MoW3Ge4Si4 in I4mm
functional: DFT (PBE)
remark: doubtful: it includes the strain energy of another functional's geometry
mixing energy relative to WGeSi and MoGeSi in the I4mm structure: -0.906 meV/atom

Ge4Mo3Si4W in #107
functional: r2SCAN+SOC
remark: doubtful: it includes the strain energy of another functional's geometry
mixing energy relative to WGeSi and MoGeSi in the I4mm structure: -1.107 meV/atom